Computed values

hexagonal Nb₂Co₃Al (#194), (101̄2) slab; r2SCAN; work function φ 3.93 eV
Nb2S (P4/nmm), (001) surface; r2SCAN+D4; work function φ 4.12 eV
rhombohedral ordered ScAs₀.₅P₀.₅ (#166), (101̄4) slab; PBEsol; work function φ 4.43 eV
orthorhombic ZrFeCo (#74), (013) slab; r2SCAN; work function φ 3.87 eV
alpha-molybdenum disilicide, (101) slab; r2SCAN; work function φ 5.07 eV; vs experiment: MoSi2 (I4/mmm): work function = 4.73 eV
cubic Ac₄Si₃ (#220), (100) slab; r2SCAN+rVV10; work function φ 2.10 eV
B82 Ni₂In, (112̄0) slab, NSP calculation; r2SCAN; work function φ 4.57 eV
Ba3Co4Al17 (Cmmm), (010) surface, no spin; r2SCAN; work function φ 1.81 eV
K2PdHg2 (Cmce), (131) surface; r2SCAN+rVV10; work function φ 2.53 eV
hexagonal BaCuSb (#194), (101̄2) slab; r2SCAN; work function φ 3.03 eV
orthorhombic Ni₅Be₆ (#71), (110) slab, NSP calculation; r2SCAN; work function φ 4.62 eV
Y3Pt8Al19 (P63/mmc), (10-12) surface; r2SCAN; work function φ 4.19 eV
hexagonal KGd₂H₂Se₂ (#194), (101̄0) slab; r2SCAN; work function φ 2.67 eV
ZnInSb2Se4S2 (P21/m), (001) surface; r2SCAN+rVV10; work function φ 5.65 eV
ScTiPd2Sn2 (P-4m2), (113) surface; LDA; work function φ 4.41 eV
Nb2C (P-3m1), (0001) surface; r2SCAN+rVV10; work function φ 4.72 eV